Crystal	Space group	Case	Method	Result
InRe$_3$N$_6$ (indium rhenium nitride)	P6$_3$/mcm	-	r²SCAN	density 10.65 g/cm³; cohesive energy 5.53 eV/atom
MnGe2	I4/mcm	-	r²SCAN	largest atomic moment 2.69 μB; magnetisation 0.00 T; size of the spin polarisation at Fermi level 0.00 %; lead of parallel spins over the best other order -18 meV per magnetic atom
LiZnSnSbO$_6$	Pnn2	-	G0W0 from r2SCAN	theoretical band gap by G0W0 4.43 eV
Th$_2$TiN$_3$ (thorium titanium nitride)	Immm	-	r²SCAN	volume 15.1 Å³/atom
PtSc$_{16}$Si$_{15}$O$_{56}$	R$\bar{3}$m	-	HSE06	theoretical band gap 5.17 eV
TaPt$_5$Zn intermetallic	P4/mmm	-	GGA-PBEsol	formation energy -0.57 eV/atom
Pd2GaSn3	R-3m	-	r²SCAN	net magnetic moment 0.00 μB/atom
CoTi$_2$Ta$_2$NbO$_{12}$	Cmm2	-	r²SCAN	largest atomic moment 2.52 μB; magnetisation 0.00 T; lead of parallel spins over the best other order -3.1 meV per magnetic atom
La2Sc2Sn2O	I4/mmm	-	r²SCAN	volume 24.4 Å³/atom
Zr$_2$W$_3$Re intermetallic	Pmma	(001) face	r²SCAN	surface energy 3.31 J/m2
SrCaZrTiN$_4$	P4mm	(001) face	r²SCAN	surface energy 0.94 J/m2
ordered WGe$_{1.5}$Si$_{0.5}$	P4mm	-	r²SCAN	shear modulus 168 GPa; Young's modulus 394 GPa
TiMoAl2Si2	Pmma	-	r²SCAN	net magnetic moment 0.00 μB/atom
Sn$_5$V$_6$O$_{24}$ (tin vanadium oxide)	R3	-	r²SCAN	net magnetic moment 0.00 μB/atom
Zr$_6$Ni$_{16}$Ge$_7$ (zirconium nickel germanide)	Fm$\bar{3}$m	carbon interstitial defect	r²SCAN	binding energy of one added C atom 1.45 eV; volume that one added C atom takes up 0.7 Å³; change of the cell's net moment with one C atom added 0.00 μB
TaFeAl intermetallic	Imma	-	r²SCAN	spin polarisation of the current, negative for the minority spin 0.00 %; lowest plasma frequency of any direction 1.78 eV; highest plasma frequency of any direction 2.07 eV; resistivity times mean free path 32.0 10⁻¹⁶ Ω m²; resistivity times mean free path, along the best axis 27.5 10⁻¹⁶ Ω m²; resistivity times mean free path, along the worst axis 36.3 10⁻¹⁶ Ω m²